Q: What does r2SCAN+rVV10 give for Ba6PtP2 in C2/m (remark: metallic, and in good metals electrons carry most of the heat)?
A: The Pugh ratio (K/G) is 2.53, the longitudinal sound velocity is 2.32 km s⁻¹, the transverse sound velocity is 1.18 km s⁻¹, the average sound velocity is 1.32 km s⁻¹, the Debye temperature θ$_D$ is 108 K and the minimum lattice thermal conductivity is 0.20 W/m-K.

Task: estimate the r2SCAN+rVV10 result for intermetallic Ce$_3$Pd$_3$Bi$_4$ in I$\bar{4}$3d, No. 220.
Answer: size of the spin moment per cerium atom with spin-orbit interaction included 0.86 μ_B and net spin magnetisation including spin-orbit coupling 0.79 μB per formula unit

Q: What does r²SCAN give for intermetallic Mg$_4$In$_5$Ga in P$\bar{1}$, No. 2?
A: The stiffness coefficient c$_{45}$ is 0.3 GPa, the stiffness coefficient c$_{46}$ is -0.8 GPa and the stiffness coefficient c$_{56}$ is -3.2 GPa.

Task: estimate the r2SCAN+U+rVV10 result for Rb2HgFeBr6 in C2/m, #12.
Answer: formation energy per atom -1.2 eV per atom

Task: estimate the r²SCAN result for the 121Sb Mössbauer resonance in PdSbSe in P2$_1$3, No. 198.
Answer: isomer shift (IS) at the Sb site relative to InSb -2.47 mm/s, Sb Mössbauer quadrupole coupling constant e²qQ -10.61 mm/s, EFG V$_{zz}$ (Sb) 24.2 ×10²¹ V/m² and electric field gradient asymmetry η at the antimony nucleus 0.00

Task: estimate the HSE result for barium cerium nickel oxide (Ba$_2$CeNiO$_5$) in Cmc2$_1$, No. 36.
Answer: largest absolute integrated magnetization in any Ni atomic sphere 1.60 μ_B

Task: estimate the r²SCAN result for Ba$_3$MgTe$_2$O$_9$ in P$\bar{3}$m1, No. 164.
Answer: ratio of absorption cross-section to particle volume for a small sphere suspended in water at wavelengths of 400 to 700 nm 5.3 μm²/μm³ and ratio of absorption cross-section to particle volume for a small sphere suspended in water at wavelengths of 700 to 1350 nm 17 μm²/μm³

Q: What does r²SCAN give for intermetallic Sc$_4$CoRh$_2$Ga in R$\bar{3}$m, No. 166?
A: The 4s orbital population per Ga atom (occupied states) is 1.3, the mean energy of the filled gallium 4s states measured from the Fermi level is -6.69 eV, the 4p orbital population per Ga atom (occupied states) is 2.7 and the mean energy of the filled gallium 4p states measured from the Fermi level is -2.43 eV.

Task: estimate the r²SCAN result for Cr2Pd5Pt5 in C2/m.
Answer: total magnetic moment per atom 0.0 μB per atom

Q: What does r²SCAN give for lanthanum iridium gold silicide (La$_2$Ir$_3$AuSi$_4$) in P$\bar{4}$m2, No. 115?
A: The width of the hyperbolic region is 0.00 eV and the average interband ε₂ between 800 and 2500 nm is 40.

Q: What does r2SCAN+U give for BiFeSbO$_6$ in P312, No. 149?
A: The Bader partial charge averaged over Bi sites is 2.25 e, the Bader partial charge averaged over Fe sites is 1.96 e, the Bader partial charge averaged over Sb sites is 3.05 e and the Bader partial charge averaged over O sites is -1.21 e.

Q: What does r²SCAN give for intermetallic SrMgAl$_4$ in P6/mmm, No. 191?
A: The unscreened Drude plasma frequency ħω_p is 6.44 eV, the smallest principal Drude plasma energy ħω_p is 4.48 eV, the first (lowest) plasmon energy is 12.58 eV, the Q$_{LSP}$ (−ε′/ε″) at 633 nm is 0.34, the solar absorptance of an opaque sample is 32 % and the luminous transmittance of a 10 nm thick film is 19 %.

Q: What does r2SCAN+U shifted to the HSE06 gap give for BaSr$_7$Mn$_2$Ti$_6$O$_{24}$ in Amm2, No. 38?
A: The computed E$_{onset}$ − E$_g$ is 0.42 eV, the photon energy at which the direct absorption coefficient reaches 10 μm⁻¹ is 3.64 eV, the optical absorption coefficient for vertical transitions at a wavelength of 589 nm is 0.00 per μm and the η$_{max}$ of an ideal 0.5 μm thick solar cell (direct transitions only) is 8.0 %.

Q: What does r2SCAN+rVV10 give for intermetallic Y$_5$CoBi$_2$ in Pnma, No. 62?
A: The Bader partial charge averaged over Y sites is 1.33 e, the Bader partial charge averaged over Co sites is -2.71 e and the Bader partial charge averaged over Bi sites is -1.98 e.

Task: estimate the r²SCAN result for strontium zinc germanide (SrZnGe) in P6$_3$/mmc, No. 194.
Answer: ε″ (interband, 0.5 eV) 11, ε″ (interband, 0.75 eV) 7.1, ε″ (interband, 1 eV) 7.9, ε″ (interband, 1.25 eV) 8.2, ε″ (interband, 1.5 eV) 13 and ε″ (interband, 2 eV) 23

Q: What does r²SCAN give for intermetallic NbRhIrPt in Pmmm, No. 47?
A: The Fermi-level density of states is 0.64 per eV per atom.